| Crystal | System | Theory | Remark | Initial-state Ga 1s binding-energy shift (relative to its element's mean in the defect-free film) [eV] | Initial-state Ga 1s binding-energy shift (relative to the same atom without the defect) [eV] |
|---|---|---|---|---|---|
| InGaZnO4 in a low-density amorphous state at 4.75 g/cm³ | Ga atom (bonded to 4 O; 3.72 Å from the defect) at interstitial H (charge +1; as a hydroxyl; nearest metals In at 2.5 Å, In at 2.5 Å, Zn at 2.6 Å, In at 2.7 Å and In at 2.7 Å) | r²SCAN | not checked against measurements; a learned potential made the glass; without the cell's charged background, about 0.2 eV higher per unit of positive charge; with the core hole its sign may differ | 0.29 | 0.06 |